First-principles data

a shorted capacitor of polar (Pca21) ZrO2 (111) between Ru(0001) electrodes, 6 cation planes thick, hcp Ru strained to fit the film, abrupt single-domain model, polarization counted from cubic fluorite, polarized from bottom to top, with one O vacancy just under cation plane 2 from the bottom (by its place in the cubic fluorite), on a site that is threefold in the bulk, one per 46 Å², neutral cell by r²SCAN+rVV10 (remark: not checked against measurements; includes a local reversal of the film's polarization; the defect may be spread over several sites; includes a slide or shear of the stack) -> uncorrected energy cost of creating a vacancy, taking O$_2$ at 0 K as the reference state 5.02 eV
reactant-side complex in the gas-phase protolytic ligand exchange AlF$_3$ + (CH$_3$)$_3$CNH$_2$ → Al((CH$_3$)$_3$CNH)F$_2$ + HF, singlet by ωB97X-D3(BJ) -> S − S(separated reactants) at 298 K and 1 bar -159.8 J/(mol K), net Hirshfeld charge on the first reactant moiety -0.39 e
unmodified cobalt (0001), ordered monolayer of the carboxylic acid C7HF5O2 (R-COOH → RCOO* + ½ H2, R = pentafluorophenyl), 3.81 molecules per nm², 2 per cell by rev-vdW-DF2 -> ⟨N$_{bonds}$⟩ (molecule–surface) 2 per molecule, average O–Co bond length (molecule–surface) 1.96 Å
hydroxylated wz-ZnO(10-10) surface bearing 3.0 terminal and 3.0 bridging OH plus 3.0 H$_2$O per nm², reaction O-H* + Zr(NMe2)4 → O-Zr(NMe2)3* + HNMe2 (first ligand exchange), 1.34 nm² cell by r²SCAN+rVV10 (remark: the saddle covers only a later part of the step) -> TS distance between the H and N atoms that become bonded 1.05 Å, TS distance between the Zr and O atoms that become bonded 3.27 Å, TS bond length of the O–H bond that is cleaved 1.65 Å, TS bond length of the Zr–N bond that is cleaved 2.33 Å, lower bound on the imaginary mode frequency at the first-order saddle point 35 cm-1